Simulation summary

Calculations on C₃GeSn₄ (P4̄3m) with DFT-LDA yield a lowest optical-branch frequency at the BZ center (negative for an imaginary mode) of 92.69 1/cm.